Calculated properties

With DFT-PBE, we obtain for AcAu2 (space group P6/mmm) a net spin moment of 0.00 Bohr magnetons per atom. Calculations on NaMg4AlP4 (space group C2/m) with DFT-r2SCAN yield a net spin moment of 0.00 Bohr magnetons per atom. With DFT-r2SCAN, we obtain for AuYC (space group P63/mmc) a net spin moment of 0.00 Bohr magnetons per atom. With DFT-r2SCAN, we obtain for Mn3GeC (space group Pm-3m) a net spin moment of 0.00 Bohr magnetons per atom. Calculations on GaS (space group Pnnm) with DFT-r2SCAN yield a net spin moment of 0.00 Bohr magnetons per atom. Calculations on Li3B5O9 (space group P21) with DFT-r2SCAN yield a net spin moment of 0.00 Bohr magnetons per atom. Calculations on Na3SbTe3 (space group P213) with r2SCAN+rVV10 yield a net spin moment of 0.00 Bohr magnetons per atom. With DFT-r2SCAN, we obtain for Pd2RhScH2 (space group I4/mmm) a net spin moment of 0.00 Bohr magnetons per atom. With DFT-PBEsol, we obtain for SnUTe (space group P4/nmm) a net spin moment of 0.00 Bohr magnetons per atom. Calculations on Na2TeCl6 (space group P-31m) with r2SCAN+rVV10 yield a net spin moment of 0.00 Bohr magnetons per atom. With r2SCAN+rVV10, we obtain for SnIn4 (space group I4/m) a net spin moment of 0.00 Bohr magnetons per atom. With DFT-r2SCAN, we obtain for MoV4O13 (space group Pmm2) a net spin moment of 0.00 Bohr magnetons per atom. Calculations on HgCuSe2 (space group P-4m2) with DFT-r2SCAN yield a net spin moment of 0.00 Bohr magnetons per atom. Calculations on InMgCl3 (space group Pm-3m) with r2SCAN+rVV10 yield a net spin moment of 0.00 Bohr magnetons per atom. With DFT-r2SCAN, we obtain for AcHS (space group P4/nmm) a net spin moment of 0.00 Bohr magnetons per atom. With r2SCAN+rVV10, we obtain for SrN3Cl (space group P21/m) a net spin moment of 0.00 Bohr magnetons per atom.